First-principles data

r2SCAN run on amorphous InGaZnO4 (cooled at 270 K/ps), Zn atom (bonded to 5 O; 3.48 Å from the defect) at interstitial H (charge +1; as a hydroxyl; nearest metals Zn at 2.5 Å, In at 2.8 Å, In at 2.8 Å, Ga at 3.0 Å and In at 3.1 Å) (remark: not checked against measurements; a learned potential made the glass; without the cell's charged background, about 0.2 eV higher per unit of positive charge; with the core hole its sign may differ) finished: Zn 1s binding energy shift in the initial-state approximation, relative to the Zn mean in the pristine film = -0.09 eV, Zn 1s binding energy shift in the initial-state approximation, relative to the same atom without the defect = 0.09 eV